Simulation summary

Task: estimate the DD-PBE0 on HSE06 geometries result for the Ga-C pair (Ga(Si)–C(Si)) in α-quartz SiO2 (P3221, #154) (charge 0, spin 1/2, about C1 symmetry, nucleus: C with 3 O at 1.23 to 1.31 Å, part of the defect, 2.56 Å from the atom with the most spin).
Answer: isotropic ¹³C hyperfine coupling a 0.03 MHz, axial ¹³C hyperfine coupling b (A∥ = a + 2b) 0.99 MHz and net spin on the atom (in its Voronoi cell) -0.001 electrons